- tetragonal CoNiRu₄Ta₂ in P4/mmm, No. 123: mBEEF volume 13.4 Å³/atom
- Pb5TeSe4 in C2/m, at 3 GPa: PET-OMAD-S (machine-learned potential) volume 27.8 Å³/atom
- FeSi in P21/c: vdW-DF2 (remark: doubtful: the cell may not be fully relaxed) volume 11.8 Å³/atom
- monoclinic PdSi₄Ti₂Zr in Pm, No. 6, (010) biaxial strain, ε = +2.4%: PET-OMAD-S (machine-learned potential) volume 15.6 Å³/atom
- Rb4CuAgP2 in C2/m, C2/m order with 100% unlike pairs: PET-OMat-S (machine-learned potential) volume 31.5 Å³/atom
- tetragonal CoFe₄Ni₃ in P4mm, No. 99, (100) biaxial strain, ε = +1%: PBEsol volume 10.9 Å³/atom
- FeCo3 in P-6m2: PET-OMat-S (machine-learned potential) volume 10.8 Å³/atom
- Rb4BeAsP in R3m: r2SCAN volume 37.4 Å³/atom
- monoclinic GaLiRhZn in Pm, No. 6, +1.5% uniaxial deformation along [001]: MACE-MPA-0 (machine-learned potential) volume 14.3 Å³/atom
- In3GaPAs3 in P3m1, -1.5% biaxial strain in the (0001) plane: PBEsol volume 25.6 Å³/atom
- RbRuS2 in C2/c: PET-OMat-S (machine-learned potential) volume 27.5 Å³/atom
- rhombohedral Be₂NaP₃Zn₂ in R3̄m, No. 166, R3̄m ordering, 100% unlike pairs: r2SCAN volume 16.6 Å³/atom
- monoclinic lanthanum lutetium oxide (LaLuO₃) in P2/c, No. 13: PBEsol volume 14.2 Å³/atom
- orthorhombic CoIr₂Ni₃Pd₂Si₄ in Fmm2, No. 42, ordered Fmm2 structure: SevenNet-0 (machine-learned potential) volume 12.6 Å³/atom
- CS2 in Cmce, -2.4% biaxial strain in the (001) plane: LDA (remark: doubtful: it relaxed to a cell whose proportions differ from the given one's by over 8%) volume 21.4 Å³/atom
- tetragonal Co₂Hf₂InIr₂Zn in P4̄m2, No. 115: MS0 volume 15.3 Å³/atom
- monoclinic C₂H₅F₆N₂As in P2₁/c, No. 14: PET-MAD-S 1.6+D3(BJ) (machine-learned potential) volume 10.2 Å³/atom
- Sc2TeSe in R3m, R3m order with 55% unlike pairs: PBEsol volume 22.0 Å³/atom
- triclinic PS₂ScSe₂ in P1, No. 1: r2SCAN volume 25.2 Å³/atom
- rhombohedral BaMgZn₂ in R3m, No. 160: PBEsol volume 26.4 Å³/atom
- tetragonal BaBi₂MgOSr₂ in I4mm, No. 107: PBEsol volume 30.9 Å³/atom
- H2Mn2O3 in P-3m1: LDA (remark: not the ground state) volume 8.3 Å³/atom
- orthorhombic Al₃As₃BSb in Amm2, No. 38, -3% uniaxial deformation along [001]: PBEsol volume 21.6 Å³/atom
- orthorhombic Pt₅Zn₃ in Cmmm, No. 65: MACE-MPA-0 (machine-learned potential) volume 14.9 Å³/atom